crystal, symmetry, case, functional, remark, result
Li₂MgHfNb₂W₃O₁₈, P3, -, r²SCAN, -, formation energy -2.69 eV/atom
LuMo₂O₆, Pna2₁, -, r2SCAN+U, -, largest atomic moment 1.07 μB; magnetisation 0.33 T; lead of parallel spins over the best other order 3 meV per magnetic atom
MnGa2GeN4, I-42m, -, r2SCAN+rVV10, -, volume 11.6 Å³/atom
Ca2Hg9Zn8, R-3m, (11-20) surface, r²SCAN, perhaps lowered by a distortion, surface energy 0.46 J/m2